crystal, symmetry, case, method, remark, result
Ba2SH2(10-11) surface, P-3m1, 10.2 Å film, DFT-HSE06, -, EA 0.7 eV
SrNiSi2, -, "(11-20) film, about 10 Å thick (on the ordered crystal's own axes), with Pt for the outermost Ni", HSEsol, doubtful, density of states N(E) averaged over approximately E_F ± 0.2 eV 0.296 states/eV per atom